Task: estimate the BEEF-vdW result for Ca2IrNi3P4 [P-4m2].
Answer: density of states within about 0.2 eV of the Fermi level 0.571 states/eV per atom

Task: estimate the HSEsol result for Zr2Ru3NiSi2Ge [Amm2].
Answer: density of states within about 0.2 eV of the Fermi level 0.419 states/eV per atom

Task: estimate the DFT-PBEsol result for ScMnPb [P4/nmm] (at the lattice parameters of ScMnGe).
Answer: density of states within about 0.2 eV of the Fermi level 0.627 states/eV per atom, spin polarisation near the Fermi level -21.29 %, largest spin moment on one atom 2.109 μB and orbital moment of the most magnetic element 0.021 μB

Task: estimate the r2SCAN+D3(BJ) result for La3Ru2Ge3 [C2/m] ((010)-plane biaxial strain: -2%).
Answer: density of states within about 0.2 eV of the Fermi level 0.494 states/eV per atom, energy relative to the unstrained cell 8.559 meV/atom and mean in-plane stress, positive in tension -3.046 GPa